DFT results

At the r²SCAN level, β-Ga2O3 (C2/m) containing Al_Ga defects at 9.5×10²⁰ cm⁻³ (2.5% of all Ga sites) (ordered array of neutral impurities, 6 nearest-neighbor O, pure host's r2SCAN lattice, local symmetry Cs, spin-orbit coupling neglected) (remark: not checked against measurements; another form is close in energy, and other methods may prefer it) shows an energy shift of the top of the valence band on doping, with the cores of the host atoms lined up of 0.011 eV, a retained spectral weight at the valence band maximum (VBM) of 99 %, an Al character at the top of the valence band of 0.0 %, a conduction-band shift ΔEc relative to the undoped crystal, aligned at the host cores of 0.026 eV, a retained spectral weight at the conduction band minimum (CBM) of 100 % and an Al contribution to the conduction band minimum of 0.6 %.
According to TASK on r2SCAN geometries, In2O3:Nb (Ia-3, 6.25% of In sites, [Nb] = 1.9×10²¹ cm⁻³) (ordered array of neutral impurities, 6 nearest-neighbor O, pure host's r2SCAN lattice, local symmetry 2, spin-orbit coupling neglected) (remark: not checked against measurements; another form is close in energy, and other methods may prefer it) has an energy shift of the top of the valence band on doping, with the cores of the host atoms lined up of -0.123 eV, a retained spectral weight at the valence band maximum (VBM) of 87 %, a Nb character at the top of the valence band of 0.2 %, an energy of the minority-spin valence band edge relative to the majority-spin edge of 0.009 eV, a conduction-band shift ΔEc relative to the undoped crystal, aligned at the host cores of 0.029 eV and a retained spectral weight at the conduction band minimum (CBM) of 96 %.
According to HSE06 on r2SCAN geometries, β-Ga2O3 (C2/m) with La on 8.33% of the Ga sites (3.2×10²¹ cm⁻³) (periodic array of neutral dopants, site beside 6 O, at the undoped r2SCAN lattice, no spin-orbit coupling) (remark: not checked against measurements) has an energy shift of the top of the valence band on doping, with the cores of the host atoms lined up of -0.063 eV, a retained spectral weight at the valence band maximum (VBM) of 63 %, a La character at the top of the valence band of 1.9 %, a conduction-band shift ΔEc relative to the undoped crystal, aligned at the host cores of 0.306 eV, a retained spectral weight at the conduction band minimum (CBM) of 82 % and a La contribution to the conduction band minimum of 1.0 %.
At the HSE06 on r2SCAN geometries level, beta-Ga2O3 (C2/m) containing 3.2×10²¹ zirconium atoms per cubic centimeter in place of 8.33% of its gallium atoms (ordered array of neutral impurities, 6 nearest-neighbor O, pure host's r2SCAN lattice, spin-orbit coupling neglected) (remark: not checked against measurements) shows an energy shift of the top of the valence band on doping, with the cores of the host atoms lined up of -0.147 eV, a retained spectral weight at the valence band maximum (VBM) of 92 %, a Zr character at the top of the valence band of 0.2 %, a conduction-band shift ΔEc relative to the undoped crystal, aligned at the host cores of -0.136 eV, a retained spectral weight at the conduction band minimum (CBM) of 91 % and a Zr contribution to the conduction band minimum of 2.1 %.
According to LAK on r2SCAN geometries, InP (F-43m) with O on 3.12% of the P sites (6.1×10²⁰ cm⁻³) (periodic array of neutral dopants, at the undoped r2SCAN+rVV10 lattice, no spin-orbit coupling) (remark: not checked against measurements; its carriers are neither clearly free nor bound) has an energy shift of the top of the valence band on doping, with the cores of the host atoms lined up of -0.056 eV, a retained spectral weight at the valence band maximum (VBM) of 94 % and an O character at the top of the valence band of 0.9 %.
At the LAK on r2SCAN geometries level, the 3C polytype of SiC (F-43m) with arsenic substituting for 6.25% of the carbon at a dopant density of 3.0×10²¹ cm⁻³ (neutral dopants arranged periodically, fixed undoped r2SCAN cell, without spin-orbit interaction) (remark: not checked against measurements) shows an energy shift of the top of the valence band on doping, with the cores of the host atoms lined up of 0.153 eV, a retained spectral weight at the valence band maximum (VBM) of 84 %, an As character at the top of the valence band of 14 %, a conduction-band shift ΔEc relative to the undoped crystal, aligned at the host cores of -0.286 eV, a retained spectral weight at the conduction band minimum (CBM) of 98 % and an As contribution to the conduction band minimum of 4.1 %.
According to TASK on r2SCAN geometries, GaN:S (P6_3mc, N_S = 6.1×10²⁰ cm⁻³, substitutional on 1.39% of the N sublattice) (neutral dopants arranged periodically, fixed undoped r2SCAN cell, without spin-orbit interaction) (remark: not checked against measurements) has an energy shift of the top of the valence band on doping, with the cores of the host atoms lined up of -0.024 eV, a retained spectral weight at the valence band maximum (VBM) of 99 %, a S character at the top of the valence band of 0.4 %, a conduction-band shift ΔEc relative to the undoped crystal, aligned at the host cores of -0.021 eV, a retained spectral weight at the conduction band minimum (CBM) of 99 % and a S contribution to the conduction band minimum of 0.5 %.
According to r²SCAN, Ge-substituted 4H-SiC (P63mc, dopant concentration 3.8×10²⁰ cm⁻³, 0.781% of Si positions) (ordered array of neutral impurities on hexagonal (h) sites, 4 nearest-neighbor C, pure host's r2SCAN lattice, local symmetry 3m, spin-orbit coupling neglected) (remark: not checked against measurements; another form is close in energy, and other methods may prefer it) has an energy shift of the top of the valence band on doping, with the cores of the host atoms lined up of 0.002 eV, a retained spectral weight at the valence band maximum (VBM) of 100 %, a Ge character at the top of the valence band of 0.3 %, a conduction-band shift ΔEc relative to the undoped crystal, aligned at the host cores of 0.006 eV, a retained spectral weight at the conduction band minimum (CBM) of 99 % and a Ge contribution to the conduction band minimum of 0.5 %.
At the HSE06 on r2SCAN geometries level, 3C-SiC (F-43m) with Bi on 6.25% of the Si sites (3.0×10²¹ cm⁻³) (periodic array of neutral dopants, at the undoped r2SCAN lattice, no spin-orbit coupling) (remark: not checked against measurements) shows an energy shift of the top of the valence band on doping, with the cores of the host atoms lined up of -0.112 eV, a retained spectral weight at the valence band maximum (VBM) of 91 %, a Bi character at the top of the valence band of 3.7 %, a conduction-band shift ΔEc relative to the undoped crystal, aligned at the host cores of -0.153 eV, a retained spectral weight at the conduction band minimum (CBM) of 94 % and a Bi contribution to the conduction band minimum of 9.2 %.
According to TASK on r2SCAN geometries, GaN:Sn (P6_3mc, N_Sn = 6.1×10²⁰ cm⁻³, substitutional on 1.39% of the Ga sublattice) (neutral dopants arranged periodically, fixed undoped r2SCAN cell, without spin-orbit interaction) (remark: not checked against measurements) has an energy shift of the top of the valence band on doping, with the cores of the host atoms lined up of -0.026 eV, a retained spectral weight at the valence band maximum (VBM) of 99 %, a Sn character at the top of the valence band of 0.1 %, a conduction-band shift ΔEc relative to the undoped crystal, aligned at the host cores of -0.125 eV, a retained spectral weight at the conduction band minimum (CBM) of 97 % and a Sn contribution to the conduction band minimum of 2.5 %.
According to LAK on r2SCAN geometries, In2O3 (Ia-3) with Sc on 3.12% of the In sites (9.5×10²⁰ cm⁻³) (periodic array of neutral dopants, site beside 6 O, at the undoped r2SCAN lattice, site symmetry 2, no spin-orbit coupling) (remark: not checked against measurements; another form is close in energy, and other methods may prefer it) has an energy shift of the top of the valence band on doping, with the cores of the host atoms lined up of -0.001 eV, a retained spectral weight at the valence band maximum (VBM) of 96 %, a Sc character at the top of the valence band of 0.1 %, a conduction-band shift ΔEc relative to the undoped crystal, aligned at the host cores of 0.089 eV, a retained spectral weight at the conduction band minimum (CBM) of 98 % and a Sc contribution to the conduction band minimum of 0.6 %.
At the r²SCAN level, GaAs (F-43m) with C on 6.25% of the Ga sites (1.4×10²¹ cm⁻³) (periodic array of neutral dopants, at the undoped r2SCAN lattice, no spin-orbit coupling) (remark: not checked against measurements; its carriers are neither clearly free nor bound) shows an energy shift of the top of the valence band on doping, with the cores of the host atoms lined up of -0.057 eV, a retained spectral weight at the valence band maximum (VBM) of 93 % and a C character at the top of the valence band of 1.1 %.